{"formula": "hydrogen adatom on NH-precovered iridium (111) (7.8 × 10¹⁴ NH per cm²)", "case": "lateral cell area: 1.03 nm²", "xc": "rev-vdW-DF2", "minimum bond length from adsorbed-species hydrogen to surface iridium [Å]": 1.61}